Calculated properties

Task: estimate the DFT-PBE result for gamma′-Fe4C (space group Pm-3m) (+1.6% uniaxial strain along [110]).
Answer: magnetic moment 1.63 μB/atom

Task: estimate the rSCAN result for monoclinic dichromium pentafluoride (space group C2/c) (-2.25% [010] uniaxial strain).
Answer: magnetic moment 1.00 μB/atom

Q: What does PBE+U give for monoclinic Ba3Fe2Ge4O14 (space group C2)?
A: The magnetic moment is 0.00 μB/atom.

Task: estimate the DFT (LDA) result for cubic OsNi2Si (space group Fm-3m) (lattice fixed to that of MnNi2Si).
Answer: magnetic moment 0.00 μB/atom

Q: What does DFT (LDA) give for orthorhombic VPd3 (space group Fmmm)?
A: The magnetic moment is 0.00 μB/atom.

Task: estimate the DFT-r2SCAN result for a freestanding sheet of manganese diiodide.
Answer: magnetic moment 1.67 μB/atom

Task: estimate the revPBE result for cubic VFe2Sn (space group Fm-3m) (remark: not the ground state).
Answer: magnetic moment 0.24 μB/atom

Q: What does DFT (LDA) give for cubic Sr2RuBiO6 (space group Fm-3m) (remark: not the ground state)?
A: The magnetic moment is 0.29 μB/atom.

Task: estimate the DFT (LDA) result for orthorhombic Ba2FeVO6 (space group Pmm2) (-2.4% [100] uniaxial strain).
Answer: magnetic moment 0.37 μB/atom

Task: estimate the DFT-PBE result for Cr3MnSi4 (space group R3) (+1.6% biaxial strain in the (0001) plane) (remark: doubtful).
Answer: magnetic moment 0.39 μB/atom

Q: What does DFT-PBEsol give for tetragonal MnFeGe4 (space group I422) (+1% (100) biaxial strain)?
A: The magnetic moment is 0.42 μB/atom.

Measurements on MnCrFeO4 (spinel, Fd-3m) find a saturation moment per atom of 0.03 μB.
Task: estimate the PBE+U result for orthorhombic MnCrFeO4 (space group Imma).
Answer: magnetic moment 0.43 μB/atom

Q: What does DFT (LDA) give for monoclinic AsVSe2Te2 (space group P2/m) (lattice fixed to that of SbVSe2Te2)?
A: The magnetic moment is 0.00 μB/atom.

Q: What does DFT (LDA) give for orthorhombic NbV3O8 (space group Cmmm) (strained +6.75% in shear between [001] and [100])?
A: The magnetic moment is 0.33 μB/atom.

Q: What does DFT-PBE give for Li6CoPb2 (space group P-62m)?
A: The magnetic moment is 0.10 μB/atom.

Q: What does SCAN give for orthorhombic CrMn5GaGe (space group Amm2) (remark: doubtful)?
A: The magnetic moment is 0.99 μB/atom.

Task: estimate the RPBE result for tetragonal manganese monotelluride (space group I-4m2) (P = 1.5 GPa).
Answer: magnetic moment 0.00 μB/atom

In the lab, Mn3GaC (cubic perovskite, Pm-3m) shows a saturation moment per atom of 0.852 μB (ferromagnetic cubic phase).
Task: estimate the DFT-PBEsol result for antiperovskite Mn3GaC (ferromagnetic).
Answer: magnetic moment 0.79 μB/atom

Task: estimate the PBE+U result for K3V8O17 (space group Cm).
Answer: magnetic moment 0.32 μB/atom

Q: What does DFT-PBE give for Sr2RuNbO6 (space group P4/mmm) (+1% biaxial strain in the (001) plane)?
A: The magnetic moment is 0.12 μB/atom.

Task: estimate the PBE+U result for LiZnNiF6 (space group P-31c).
Answer: magnetic moment 0.00 μB/atom

Q: What does DFT-PBEsol give for rhombohedral IrCo (space group R-3m) (-0.8% (11-20) biaxial strain)?
A: The magnetic moment is 0.00 μB/atom.

Q: What does DFT-PBE give for monoclinic MnNbSi2 (space group P2_1)?
A: The magnetic moment is 0.28 μB/atom.

Q: What does revTPSS give for hexagonal PdFe2Co (space group P-6m2) (lattice fixed to that of MnFe2Co)?
A: The magnetic moment is 1.69 μB/atom.

Q: What does PBE+U give for cubic In2Mn2O7 (space group Fd-3m) (ferromagnetic)?
A: The magnetic moment is 0.55 μB/atom.

Task: estimate the PBE0@PBE result for monoclinic Na4RuIrO6 (space group C2) (P = 6 GPa).
Answer: magnetic moment 0.25 μB/atom

Task: estimate the DFT (LDA) result for a freestanding sheet of Sn2VSe6 (+1.5% equibiaxial in-plane strain).
Answer: magnetic moment 0.08 μB/atom

Q: What does PBE+U give for Gd4Co4Ge7 (space group I4/mmm)?
A: The magnetic moment is 1.92 μB/atom.

Task: estimate the PBE+U result for orthorhombic La3PbVO8 (space group Cmcm).
Answer: magnetic moment 0.00 μB/atom

Task: estimate the r2SCAN+rVV10 result for rhombohedral CuFeZr2O6 (space group R3).
Answer: magnetic moment 0.50 μB/atom

Task: estimate the DFT-r2SCAN result for orthorhombic FePt2Ni (space group Pmmm).
Answer: magnetic moment 1.22 μB/atom

Task: estimate the DFT-PBEsol result for cubic HfNiGe (space group F-43m) (lattice fixed to that of HfNiSn).
Answer: magnetic moment 0.00 μB/atom